DFT results

InGa2Al3As3P3 (P1, triclinic) | DFT-PBEsol | hole effective mass mh* harmonically averaged over directions 0.204 m0 | mixing energy relative to InGa2Al3As6 and InGa2Al3P6 in the P1 structure 6.985 meV atom⁻¹